Calculated properties

- W diffusion along the coincidence interface between Mo (110) and the Ta-terminated (0001) face of WC-type TaN, surface cell ratio 15:14, misorientation 0.4°, ε1 = 1.4% and ε2 = -0.7% in TaN: GGA-PBEsol (remark: the same calculation in r2SCAN missed its lab check; an idealized interface) migration energy of the substitutional tungsten–molybdenum vacancy complex along [-111] 1.75 eV, migration energy of the substitutional tungsten–molybdenum vacancy complex along [1-12] 1.43 eV